Calculated properties

| Formula | Case | Functional | Remark | Result |
|---|---|---|---|---|
| amorphous HfO2 with 6.7 OH per nm² | reaction C2F3O2* + H2O → CF3COOH + OH* at a full inhibitor layer of CF3COOH (bound by CF3COOH + OH* → C2O2F3* + H2O; 4.2 per nm²), 1.19 nm² cell | r2SCAN+rVV10 | one patch of a glass that a learned potential made | dTS(H–O) of the bond formed in the reaction 1.02 Å; dTS(O–Hf) of the bond formed in the reaction 2.03 Å; O–H separation at the saddle point for the bond that breaks 1.57 Å; lower bound on the saddle-point imaginary frequency 132 cm-1; ZPE correction to the transition-state energy, relative to the separated reactants 0.06 eV |
| pristine TiN(100) | MoCl5 adsorbed on a full inhibitor layer of butylamine (bound by BuNH2 → C4H10N* + ½ H2; 5.6 per nm²), less one molecule per cell,, cell footprint 1.78 nm² | transition-state theory on rev-vdW-DF2//r2SCAN+rVV10 | not checked against measurements; with estimated vibrations | Ea(molecular desorption, 400 °C) in the Arrhenius rate law 2.40 eV; log10(k_des/s⁻¹) for molecular desorption at 250 °C -3.8; log10(k_des/s⁻¹) for molecular desorption at 400 °C 1.3; log10(k_des/s⁻¹) for molecular desorption at 550 °C 4.6 |
| amorphous SiO2 with 4.1 OH per nm² | reaction O-H* + Ir(MeCp)(chd) → O-Ir(MeCp)(chd·H)* (Ir(MeCp)(chd) = (1,3-cyclohexadiene)(methylcyclopentadienyl)iridium) at a full inhibitor layer of (dimethylamino)trimethylsilane (bound by SiMe3(NMe2) + H* → SiC3H9* + C2H7N; 2.8 per nm²), 1.45 nm² cell | ωB97M-V//r2SCAN+rVV10 | not checked against measurements; from a constrained structure, not a true saddle; one patch of a glass that a learned potential made; the slab has a lower form | transition-state energy relative to the separated reactants 5.03 eV; activation barrier relative to the adsorbed state 5.80 eV; shift of the transition-state energy by the inhibitor, inhibited less uninhibited surface, each at its best site 5.00 eV |
| clean tungsten (110) surface | reaction CH3S* + H2O → MeSH + OH* at a full inhibitor layer of methanethiol (bound by MeSH → CH3S* + ½ H2; 8.1 per nm²), cell footprint 1.48 nm², gas pressure set to 10 Pa | transition-state theory on rev-vdW-DF2//r2SCAN+rVV10 | r2SCAN+rVV10 missed its lab check on layers' densities and losses; a higher saddle may lie on the way; other bonds change too | Arrhenius activation energy for reaction from the adsorbed state (250 °C) 1.36 eV; log10 of the rate constant from the adsorbed state in s⁻¹ at 250 °C -2.1; log10(k_rev/s⁻¹) at 250 °C 12.6; log10 of the reaction probability at 250 °C -16.0 |